PET-OMat-S (machine-learned potential) predicts that Ag2AuSn (space group Cmcm, orthorhombic) (remark: doubtful: the cell and its end members may not have kept one structure) has a formation energy referenced to the Cmcm phases of Au3Sn and Ag3Sn of -14.02 meV/atom.